| formula | space group | case | method | result |
|---|---|---|---|---|
| Ru7Ta6 | R-3m | - | r2SCAN | lattice constant a 5.124 Å; c-axis length 27.03 Å |
| AuSiY | Cmc21 | - | r2SCAN | lattice constant a 4.253 Å; b 7.348 Å; c-axis length 7.945 Å; ρ 8.399 g cm⁻³; ⟨d_NN⟩ 2.679 Å; mean nearest-neighbour (NN) distance of silicon for a coordination number of 3 2.453 Å |
| N5Nb2Ti2Zr | I4mm | - | r2SCAN | lattice constant a 3.096 Å; c-axis length 22.09 Å |
| Fe3Ni3Pt | I4mm | - | PBEsol | lattice constant a 2.886 Å; c-axis length 19.48 Å; ρ 11.03 g cm⁻³; ⟨d_NN⟩ 2.430 Å; mean nearest-neighbour (NN) distance of nickel for a coordination number of 8 2.445 Å |
| hexagonal CoGeMn | P63/mmc | Fe-on-Mn substitution, 8.33% Fe | r2SCAN | lattice constant a 4.070 Å; c-axis length 5.292 Å; avg. dopant–NN distance (14 neighbors) 2.676 Å; volumetric strain based on volume per atom -0.462 % |
| MoO8W2 | Amm2 | N-on-O substitution (site 2 of 6), 12.5% N | r2SCAN | lattice constant a 3.761 Å; b 6.460 Å; c-axis length 10.39 Å; volumetric strain based on volume per atom 0.676 % |
| CoMg4 | C2/c | - | PBEsol | lattice constant a 7.868 Å; b 12.61 Å; c-axis length 5.103 Å; ρ 2.687 g cm⁻³; ⟨d_NN⟩ 2.615 Å; lattice parameter β (conventional cell) 130.3 degrees |
| nickel germanate | Fd-3m | H-on-O substitution, 1 in 16 | r2SCAN | lattice constant a 8.232 Å; avg. dopant–NN distance 1.575 Å; volumetric strain based on volume per atom 0.285 % |